## TiAl (P4/mmm), P migration by the interstitial mechanism, in the fastest direction, along [001]
r²SCAN+rVV10 + harmonic transition-state theory on rescaled r²SCAN geometries and vibrations results
remark: not checked against measurements; run without spin, though r2SCAN would give the crystal moments; most of the impurity would be trapped at vacancies, so a measured diffusivity would be lower
log10 of the diffusivity in m²/s (100 °C): -28.5
log10 of the diffusivity in m²/s (400 °C): -18.1
log10 of the diffusivity in m²/s (800 °C): -13.3
activation energy of diffusion (Arrhenius slope at 400 °C): 1.72 eV
log10 of the diffusion prefactor D0 in m²/s (400 °C): -5.3

## Cl in place of one Si atom in the top plane of the Si-terminated CoSi2(111) surface
r²SCAN+rVV10 on rescaled rev-vdW-DF2 geometries results
remark: the same calculation in rev-vdW-DF2 missed its lab check on pure metals; the thin clean slab is slightly more stable with its upper planes slid
substitution energy (Cl taken from gaseous HCl minus ½ H2, Si returned to solid Si): 0.24 eV
segregation energy (from the like site 6.1 Å deep, negative if this site is favored): -3.35 eV

## amorphous phase of InGaZnO4 (3 K/ps quench), In atom (neighbours O at 2.02, 2.08, 2.29 and 2.53 Å; nearest metal Zn at 3.23 Å; 2.04 Å from the defect) with the most spin in its sphere at an O vacancy (charge +1; the missing O was bonded to 2 In and 1 Zn; nearest metals In at 2.0 Å, In at 2.1 Å, Zn at 2.1 Å, Ga at 2.9 Å and Zn at 3.4 Å)
LAK on r²SCAN geometries results
remark: not checked against measurements; a learned potential made the glass; the isotropic part lacks core polarization; this form is never the stable one in HSE06
isotropic ¹¹⁵In hyperfine coupling: 3253 MHz
principal ¹¹⁵In hyperfine value (smallest in size): 3184 MHz
principal ¹¹⁵In hyperfine value (middle in size): 3188 MHz
principal ¹¹⁵In hyperfine value (largest in size): 3387 MHz

## hexafluorobutadiene adsorbed on bare Mo(110), molecular adsorption, coverage 0.89 nm⁻²
r²SCAN+rVV10 results
remark: at best metastable, as a reacted form is lower in r2SCAN+rVV10
shortest bond from adsorbate C to surface Mo: 2.13 Å
shortest bond from adsorbate F to surface Mo: 2.28 Å
largest change in C-F bond length on adsorption: 0.195 Å
largest change in C-C bond length on adsorption: 0.186 Å

## aluminium nitride (AlN) (P63mc), ordered alloy with Y substituting for 1 of 2 Al atoms, wurtzite, charge-neutral AlYN2 supercell, space group P3m1, Y occupying entire (0001) planes, uniaxial tension along [0001], other stress components relaxed
DFT (r2SCAN) results
transverse strain (along [2-1-10], at 15% tensile strain): -3.6 %
transverse strain (along [2-1-10], at 17.5% tensile strain): -3.8 %
transverse strain (along [2-1-10], at 20% tensile strain): -3.8 %
transverse strain (along [2-1-10], at 22.5% tensile strain): -3.6 %

## C2H5(ads) on clean Cu(111), molecular adsorption, coverage 1.14 nm⁻²
r²SCAN+rVV10 results
remark: this method missed its lab check
adsorption energy (negative if bound): -1.39 eV

## interstitial H near the interface of HfO2/SiO2 on Si0.5Ge0.5(001) strained to Si, 6.7 Å into the Si0.5Ge0.5 from interface 1, the upper (001) face of Si0.5Ge0.5 against SiO2, bonded to 1 Ge + 1 Si at charge +1, bonded to 1 Si at charge -1, Fermi level at the VBM of Si0.5Ge0.5, against H2 molecules
hybrid DFT (HSE06) results
remark: one site in one model; includes a wider rearrangement of the stack; its depth differs with its charge; not checked against measurements
formation energy (charge +1): 1.22 eV

## thermal Ir ALD process (precursor: Ir(C2H4)2(C5H5), reactant: O3, substrate: Ir(211)), doses: 10 Pa for 2 s then 100 Pa for 10 s, with 5 s purges
a mean-field microkinetic model on optB88-vdW//rev-vdW-DF2 (worse than guessing on published processes) results
remark: this model missed its lab check; every site acts as a step edge in the model; the precursor already loosens a ligand as it lands; the model has no sink for the precursor's carbon, so any that stays limits growth; no sign that the precursor is stable; saturation is unsure, as dense layers rebuild the surface; near this end, the outcome rests on a by-product's vapour pressure, which is very unsure
highest temperature of the ALD window (scanned from 50 to 400 °C): 400 °C

## oxygen vacancy (V_O) close to the interface between amorphous Al2O3 and amorphous InGa3Zn2O8, site in the amorphous InGa3Zn2O8 film, 0.8 Å off interface 2, bonds to 1 aluminum and 2 gallium
TASK results
remark: one site in one model; one charge is only metastable; the glass itself may hold the carrier; a lower structure may be missing; the same calculation in HSE06 missed its lab check
transition level above valence band of amorphous InGa3Zn2O8 (+2/0): 2.90 eV

## β-Si3N4(0001) with 6.0 F and 6.0 NH per nm², surface N atom (bonded to H and 2 Si; 1.3 Å below the surface's top heavy atom; one of 9 alike)
r²SCAN on r²SCAN+rVV10 geometries results
Bader charge of N (ground state): -1.98 e
Bader charge of N (with the core hole, counting its charge): -1.57 e

## a 2-atom Bi cluster on bare monoclinic HfO2(-111), unreacted with the surface
r²SCAN+rVV10 results
remark: this method missed its lab check
energy of the heaped or upright form less the flat-lying form: 0.84 eV

## amorphous SiO2 with 4.1 OH per 100 Å² of surface, reaction O-[C3H9Si]* + Hf(NO3)4 → O-Hf(NO3)3* + [C3H9Si]NO3 at a full inhibitor layer of (dimethylamino)trimethylsilane (bound by SiMe3(NMe2) + H* → SiC3H9* + C2H7N; 2.8 per nm²), less one molecule per cell,, 1.45 nm² supercell
ωB97M-V//r²SCAN+rVV10 results
remark: not checked against measurements; one patch of a glass that a learned potential made; the slab has a lower form
transition-state energy (relative to the separated reactants): 0.80 eV
activation barrier (from the adsorbed state): 1.88 eV
reaction energy (from the separated reactants to the adsorbed products): -0.60 eV
reaction energy (from the separated reactants to the separated products): -0.18 eV

## Al(CH3)Cl2(a) → Al(CH3)Cl(a) + Cl(a) on the Al-terminated (110) face of Al3Ti
harmonic transition-state theory on optB88-vdW//rev-vdW-DF2 results
remark: the same calculation in rev-vdW-DF2 missed its lab check on barriers
log10 of the forward rate constant in s⁻¹ (200 °C): 10.3
log10 of the forward rate constant in s⁻¹ (300 °C): 10.7
log10 of the forward rate constant in s⁻¹ (400 °C): 11.1
log10 of the backward rate constant in s⁻¹ (300 °C, per site at unit coverages): 12.4
log10 of the reaction probability per collision from the gas (300 °C): 0.0

## tellurium-doped HfO2 in the polar Pca2_1 phase, Te on 3.12% of cation sites, σ = 0, one Hf31TeO64 SQS supercell, coherent polarization reversal with polar/spacer layer exchange
DFT-PBEsol results
remark: the same calculation in r2SCAN+rVV10 missed its lab check; real films switch at far lower fields
intrinsic coercive field from the path's steepest slope (forward): 16.0 MV/cm
intrinsic coercive field from the path's steepest slope (backward): 16.0 MV/cm

## pristine TiN(100) against an amorphous SiO2 surface carrying 4.1 OH groups per nm², initial uptake of WF6 after the inhibitor butanethiol (100 Pa; a full layer wherever it stays), precursor pressure at the surface 10 Pa
transition-state theory on r²SCAN+rVV10 (no better than guessing on published processes) results
remark: this method missed its lab check on sticking probabilities; first steps on ideal surfaces, not a film's selectivity; one patch of a glass that a learned potential made; the slab has a lower form; this approach missed its lab check on selectivity; uptake on TiN(100) may be too high
log10 of the uptake rate on TiN(100) over that on SiO2 (250 °C): -10.0

## gaseous AlCl3(SMe2)
PBE0-D3(BJ) results
shortest Al-Cl distance (centre to ligand): 2.107 Å
longest Al-Cl distance (centre to ligand): 2.119 Å
Al-S distance (centre to ligand): 2.384 Å
intrinsic atomic orbital charge on the central Al: 0.87 e
Bader charge on the central Al: 2.41 e

## 2×1-reconstructed Si(100) with both atoms of each dimer terminated by one H apiece, reaction pyridine → C5H5N* (in which the surface's Si-Si bond parts), 1.18 nm² supercell
optB88-vdW//r²SCAN+rVV10 results
remark: r2SCAN+rVV10 missed its lab check on barriers
activation barrier (from the adsorbed state): 0.81 eV
transition-state energy (relative to the separated reactants): 0.45 eV

## zinc-blende carborundum, nitrogen interstitial, 3C polytype, charge 0, spin 1/2, about C2v symmetry, nucleus: Si with 4 C at 1.85 to 1.89 Å, 4.41 Å from the atom with the most spin, mean of 4 alike
hybrid DFT (HSE06) results
remark: the isotropic part lacks core polarization
principal ²⁹Si hyperfine value (smallest in size): -6.90 MHz
principal ²⁹Si hyperfine value (middle in size): -6.98 MHz
principal ²⁹Si hyperfine value (largest in size): -10.2 MHz

## Cl atom elimination from SeOCl2 upon gas-phase electron capture to leave the SeOCl⁻ anion
PBE0-D3(BJ)//ωB97X-D3(BJ) results
remark: not checked against measurements; a ground state's spin is unsure
thermochemical threshold energy at 0 K: 0.17 eV

## wurtzite InN (P63mc), H on N's site, charge +2, no free-carrier scattering, 1e20 defects/cm³, 300 K, relaxation-time approximation
PBEsol (partly with r²SCAN force constants) + T-matrix and Boltzmann transport results
remark: the same calculation in r2SCAN missed its lab check on dopants that give free carriers; the defect's scattering is probably a little low; the host's gap nearly or wholly closes in this functional; rough, as an atom is too loosely held to be harmonic
phonon frequency (below which 50% of the heat is carried): 1.8 THz
phonon mean free path (below which 50% of the heat is carried): 100 nm

## vapor-phase elimination of atomic F from VOF to give VO
r²SCAN-D4//ωB97X-D3(BJ) results
remark: not checked against measurements
bond dissociation energy at 0 K: 5.55 eV

## the gas-phase reaction Rh(MeCp)(chd) → Rh(cyclo[CH2CHCHCHCHCH]) + cyclo[C(CH3)CHCH2CHCH], chd: 1,3-cyclohexadiene
rev-vdW-DF2//PBE0-D3(BJ) results
remark: the same calculation in ωB97M-V missed its lab check on main-group barriers; the saddle lies below the separated products
activation enthalpy at 298 K (one step): 250.9 kJ/mol

## Ag grown pseudomorphically on the clean (100) surface of cubic TaN
DFT-PBEsol results
remark: the same calculation in r2SCAN+rVV10 missed its lab check on wetting; depends on the slab's thickness, as the crystal is unstable; a soft, vacancy-free slab, unlike the real crystal; the slab's layers can slide, which moves energies by 0.2 eV
energy per atom to add monolayer 1 from the unstrained bulk metal (negative if it wets): 0.53 eV
energy per atom to add monolayer 2 from the unstrained bulk metal: 0.00 eV
change in surface energy from the first monolayer, against the bulk metal: 0.89 J/m²
binding energy per atom of the first monolayer against free atoms (positive if bound): 2.56 eV

## gas-phase dissociation AlH2(SMe) → AlH2 + SMe
ωB97M-V//ωB97X-D3(BJ) results
remark: not checked against measurements
bond dissociation energy at 0 K: 3.94 eV

## Hf-site La at the (011) head-to-tail 90° domain boundary in ferroelectric Pca21 HfO2, twin by axis permutation (a,c,b), exchanging b and c, net defect charge -1, position (0, 0, 0) in the nonpolar prototype cell, A_wall = 74 Å² per defect
LDA on r²SCAN+rVV10 geometries results
remark: not checked against measurements; the periodic cell distorts the wall's potential step; the wall slides freely from some places; the wall is held partway through a step, so it depends on the defects' spacing; uncorrected for its images' field, which can attract the wall
binding energy to the wall (positive if they attract): 0.184 eV

## the reaction BN(C(CH3)(NCH3))(CH3)* → Me-amd* + B* on Ru(0001), Me-amd: N,N'-dimethylacetamidinate
harmonic transition-state theory on r²SCAN+rVV10//rev-vdW-DF2 results
remark: the same calculation in rev-vdW-DF2 missed its lab check on barriers
log10 of the forward rate constant in s⁻¹ (200 °C): 1.3
log10 of the forward rate constant in s⁻¹ (300 °C): 3.3
log10 of the forward rate constant in s⁻¹ (400 °C): 4.7
log10 of the backward rate constant in s⁻¹ (300 °C, per site at unit coverages): 7.3

## [Pb(NH3)(OH)(H2O)2]+ in water, distorted seesaw, singlet
B3LYP-D4/C-PCM with no outer waters results
highest harmonic wavenumber: 3833 cm-1

## bare Ru(0001) versus amorphous SiO2 with 4.1 OH per nm², initial uptake of tricarbonyl(trimethylenemethane)ruthenium after the inhibitor benzenethiol (100 Pa; a full layer wherever it stays), precursor at 10 Pa
transition-state theory on r²SCAN+rVV10 (no better than guessing on published processes) results
remark: this method missed its lab check on sticking probabilities; first steps on ideal surfaces, not a film's selectivity; one patch of a glass that a learned potential made; the limits are for a further step that takes 1 s or no time; the reference surface relaxed to a lower form; the slab has a lower form; this approach missed its lab check on selectivity; uptake on Ru(0001) is rough
lower limit of log10 of the uptake rate on Ru(0001) over that on SiO2 (250 °C): -3.9
lower limit of log10 of the uptake rate on Ru(0001) over that on SiO2 (350 °C): -3.2
upper limit of log10 of the uptake rate on Ru(0001) over that on SiO2 (250 °C): -2.4
upper limit of log10 of the uptake rate on Ru(0001) over that on SiO2 (350 °C): 0.1

## amorphous phase of In-Ga-Zn-O with 3:1:2 cation stoichiometry, H atom (neighbours Zn at 1.68 Å (which has 3 O), In at 1.92 Å (5 O); nearest O at 2.49 and 2.64 Å) at interstitial H (charge -1; as H on metal; nearest metals Zn at 1.7 Å, In at 1.9 Å, Ga at 2.4 Å, Zn at 3.2 Å and In at 3.3 Å)
HSE06 on r²SCAN geometries results
remark: such values missed their lab check, which had only other elements; a learned potential made the glass; usually not the lowest form at this charge
quadrupole coupling C_Q of ²H: 0.064 MHz
field-gradient asymmetry η: 0.26

## cerium-doped Hf0.5Zr0.5O2 in the polar Pca2_1 phase, Ce on 9.38% of cation sites, 0 GPa, Zr15Hf14Ce3O64 quasirandom supercell, single configuration
r²SCAN+rVV10 results
volume per cation site: 34.26 Å³
mean polar displacement of the anions from their fluorite sites: 0.272 Å

## anion fragmentation (MgCl(SH)⁻ → MgCl + SH⁻, gas phase)
ωB97M-V//ωB97X-D3(BJ) results
remark: not checked against measurements
dissociation energy at 0 K: 2.20 eV

## V_O with added N near the a-HfO2/a-InGaZn4O7 interface, 1.0 Å from interface 1 on the amorphous HfO2 side
hybrid DFT (HSE06) results
remark: one site in one model; the defect moves or rebonds away from this site; a lower structure may be missing; a nearby site is lower; a lower state of another sort isn't counted; includes a wider rearrangement of the stack; not checked against measurements
passivation reaction energy (negative if exothermic) exchanging atoms with N2 molecules (Fermi level at mid-gap of amorphous InGaZn4O7): 3.27 eV
passivation reaction energy (negative if exothermic) from NH3, releasing 3/2 H2 (Fermi level at mid-gap of amorphous InGaZn4O7): 4.38 eV